Computed values

Q: What does PBEsol give for ordered Hf₀.₅Zr₀.₅Se₂ (space group I4̄m2)?
A: The computed energy gap between occupied and unoccupied states is 0.000 eV.